Within DFT-r2SCAN, BaPbZnO2Br2 (space group Cm) is found to have a mass per unit volume of 6.089 g/cm3, a mean nearest-neighbour (NN) spacing of 2.363 angstrom, a lattice parameter along the a axis of 11.70 angstrom, a lattice constant b of 4.093 angstrom, a length of lattice vector c of 8.024 angstrom and an angle β between the conventional lattice vectors a and c of 121.4 degrees.